Simulation summary

At the PBEsol level, D03 Fe₃Ni shows a bulk modulus of 204 GPa.
At the PET-MAD-S 1.6 (machine-learned potential) level, monoclinic YScAl₄N₆ (space group Pm) shows a bulk modulus of 140 GPa.
According to PET-MAD-S 1.6 (machine-learned potential), HfTiV2Zn12 (space group I4/mmm) has a bulk modulus of 108 GPa.
According to PET-MAD-S 1.6+D3(BJ) (machine-learned potential), InGaSeTe (space group R3m) has a bulk modulus of 27 GPa.